When TiZrGe2O8 (Cm) is calculated with PBEsol, the cell length a is 11.98 angstrom, the lattice parameter b is 3.805 angstrom and the unit-cell parameter c is 6.632 angstrom.
We ran r2SCAN on Cs2NaInBr6 (Fm-3m) and found that its cell length a is 11.17 angstrom.
We ran r2SCAN on Sc2IrAg (Fm-3m) and found that its cell length a is 6.599 angstrom, its crystal density is 9.014 g/cm^3, its nearest-neighbor distance averaged over all atoms is 2.857 angstrom and its shortest interatomic contact is 2.857 angstrom.
When Pt incorporated on the Co sublattice (Pt_{Co}) (site 5 of 7) in Cu4NiCo7 (P3m1) (3.57% Pt-doped) is calculated with PBEsol, the cell length a is 2.478 angstrom, the unit-cell parameter c is 24.39 angstrom, the mean distance between the dopant and its 12 nearest neighbours is 2.492 angstrom and the ΔV_atom/V_atom is 1.219 %.